{"formula": "amorphous InGaZnO4 with a low mass density of 5.24 g cm⁻³", "case": "Zn atom (bonded to 5 O; 3.65 Å from the defect) at an O vacancy (charge 0; the missing O was bonded to 2 Ga and 2 Zn; nearest metals Ga at 1.5 Å, Ga at 1.6 Å, Zn at 2.5 Å, Zn at 3.3 Å and Zn at 3.6 Å)", "xc": "r2SCAN", "remark": "not checked against measurements; a learned potential made the glass; with the core hole its sign may differ", "initial-state Zn 1s binding-energy shift (relative to its element's mean in the defect-free film) [eV]": -0.53, "initial-state Zn 1s binding-energy shift (relative to the same atom without the defect) [eV]": -0.20}